Q: What does r2SCAN give for monoclinic ZnSnPBi (Cc)?
A: The volume per atom is 28 Å3/atom.

Task: estimate the r2SCAN result for BaAu11Zn (C2/m).
Answer: unit-cell parameter a 5.541 angstrom, cell length b 13.21 angstrom, c 7.249 angstrom and lattice angle β of the conventional cell 108.0 deg